{"formula": "gas-phase reaction Al(C2H5)2I → AlH(C2H5)I + C2H4", "xc": "rev-vdW-DF2//PBE0-D3(BJ)", "remark": "the same calculation in ωB97M-V missed its lab check on main-group barriers; the saddle lies below the separated products", "enthalpy barrier at 298 K for one step [kJ/mol]": 116.3}
{"formula": "a-InZnO (In:Zn = 2:1)", "case": "In atom (bonded to 5 O and 1 H; to 6 O without the defect; 1.90 Å from the defect) at an O vacancy holding one H (charge -1; as H on metal; the missing O was bonded to 3 In and 1 Zn; nearest metals Zn at 1.8 Å, In at 1.8 Å, In at 2.2 Å, Zn at 2.9 Å and In at 3.2 Å)", "xc": "DFT (r2SCAN)", "remark": "such values missed their lab check, which had only other elements; a learned potential made the glass; it may ionize in a larger cell; metals trap two of the electrons, and in HSE06 such forms are almost never as stable as charge +1", "¹¹⁵In NMR quadrupolar coupling parameter C_Q [MHz]": 123, "EFG tensor asymmetry": 0.55}
{"formula": "amorphous In-Ga-Zn-O (In:Ga:Zn = 1:1:2)", "case": "O atom (bonded to 2 In and 2 Zn; 3.15 Å from the defect) at an O vacancy holding one H (charge -1; as H on metal; the missing O was bonded to 2 In and 2 Zn; nearest metals Zn at 1.6 Å, In at 1.9 Å, Zn at 2.3 Å, In at 2.8 Å and Zn at 3.5 Å)", "xc": "DFT (r2SCAN)", "remark": "not checked against measurements; a learned potential made the glass; metals trap two of the electrons, and in HSE06 such forms are almost never as stable as charge +1; without the cell's charged background, about 0.2 eV higher per unit of positive charge; with the core hole its sign may differ", "initial-state contribution to the O 1s binding energy shift from the average over O atoms in the defect-free film [eV]": 0.25, "initial-state contribution to the O 1s binding energy shift, referenced to the same atom with no defect present [eV]": 0.05}
{"formula": "Cl-passivated Si(001)-(2×1) with −3.0% biaxial in-plane strain", "case": "reaction C (second layer) + Si (top layer) → C (top layer) + Si (second layer) (direct exchange between the top two layers; the two bonded atoms swap places directly, with no adatom or vacancy to help), 2.22 nm² surface cell", "xc": "transition-state theory on RPBE//r2SCAN+rVV10", "remark": "not checked against measurements", "log10 of k in 1/s for the activated step at a temperature of 400 °C": -13.1, "log10 of k in 1/s for the activated step at a temperature of 600 °C": -7.0, "log10 of k in 1/s for the activated step at a temperature of 800 °C": -3.1, "log10 of k in 1/s for the activated step at a temperature of 1000 °C": -0.5}